First-principles data

Task: estimate the RPBE result for Rh on Ta's site in theta-TaN in P-6m2 (remark: not checked against measurements).
Answer: algebraically smallest eigenvalue of Pij, the elastic dipole tensor (positive if the crystal expands) -0.5 eV, median of the three elastic dipole tensor eigenvalues (positive when the crystal tends to expand) 2.3 eV and P1 (elastic dipole principal values ordered P1 ≥ P2 ≥ P3, positive for dilatation of the crystal) 2.3 eV